compound & symmetry & case & method & magnetic moment of Pd (at the transition state) [μB] & relaxation volume (at the transition state) [Å³] & shortest Pd-Al distance (at the transition state) [Å] & shortest Pd-Ni distance (at the transition state) [Å] \\
\hline
intermetallic Ni2Al3 & #164 & vacancy-mediated Pd diffusion, substituting for Ni, as a complex with a vacant Ni site & DFT (r2SCAN) & 0 & 7.8 & 2.46 & 2.73 \\